Q: What does PBEsol+D3 give for Na2HI (space group P4/mmm, No. 123)?
A: The minimum optical phonon frequency ω_min at the Γ point (imaginary modes negative) is -162.1 cm⁻¹, the strong-absorption onset (α = 10 μm⁻¹) is 3.462 eV, the R(589 nm) is 11.72 %, the index of refraction at 589 nm is 2.041, the imaginary refractive index (589 nm) is 0.000 and the index of refraction at 193 nm is 1.991.

Q: What does DFT (PBEsol) give for Sc4PtAuAg6 (space group I4mm, No. 107)?
A: The minimum optical phonon frequency ω_min at the Γ point (imaginary modes negative) is 46.86 cm⁻¹.

Q: What does SevenNet-0 (machine-learned potential) give for NbCo2Pt (space group P4/mmm)?
A: The minimum optical phonon frequency ω_min at the Γ point (imaginary modes negative) is 59.76 cm⁻¹.

Task: estimate the EAM (force field) result for CoPdNi (space group Imm2, No. 44).
Answer: minimum optical phonon frequency ω_min at the Γ point (imaginary modes negative) 139.8 cm⁻¹

Task: estimate the PET-OMAD-S+D3(BJ) (machine-learned potential) result for C12H4Br4O2 (space group P2_1/c, No. 14) (at a pressure of 2 GPa).
Answer: minimum optical phonon frequency ω_min at the Γ point (imaginary modes negative) 43.26 cm⁻¹

Q: What does DFT (r2SCAN) give for La3AsS3 (space group P2_1/m, No. 11)?
A: The minimum optical phonon frequency ω_min at the Γ point (imaginary modes negative) is 33.16 cm⁻¹.

Q: What does hybrid DFT (HSE06) give for MnPd2Co3 (space group C2/m)?
A: The minimum optical phonon frequency ω_min at the Γ point (imaginary modes negative) is 107.1 cm⁻¹.

Task: estimate the DFT (LDA) result for CS2 (carbon disulfide) (space group P4_2/mnm, No. 136) (at a pressure of 0.5 GPa).
Answer: minimum optical phonon frequency ω_min at the Γ point (imaginary modes negative) 59.74 cm⁻¹